DFT results

Crystal & Space group & System & observed & Functional & Remark & Ionisation energy [eV] \\
\hline
tetragonal HfZrO$_{4}$ (hafnium zirconate) & I4$_{1}$/a & (110) surface plane, 5.4 Å thick layer & - & HSE06@PBE & - & 6.44 \\
WSeTe & P-3m1 & sheet, 1 layer & - & r2SCAN meta-GGA & doubtful & 5.48 \\
InSb (indium monoantimonide) & - & (110) surface plane, 9.4 Å thick layer & ionisation energy 4.84 eV (single crystal, (110) face, 1x1 surface) & DFT (PBE) & - & 4.58 \\
wurtzite GaN & P63mc & (10-10) surface, 11.2 Å film & GaN (P63mc): ionisation energy 7.5 eV (p-type; sum of electron affinity and band gap) & HSE06@PBE & - & 6.52 \\
tetragonal K$_{2}$BrI & P4/mmm & (110) surface plane, 5.9 Å thick layer & - & WC & - & 5.08 \\
orthorhombic SnGeS$_{2}$ & Pmc2$_{1}$ & free-standing 2D crystal, 2 monolayers & - & DFT-LDA & doubtful & 4.13 \\
1T-PtSSe & - & free-standing 2D crystal, 2 monolayers & - & PBE+D3(BJ) & doubtful & 5.70 \\
rhombohedral Pb$_{4}$S$_{3}$Se & R-3m & (10-10) surface plane, 6.2 Å thick layer & - & DFT-LDA & - & 4.95 \\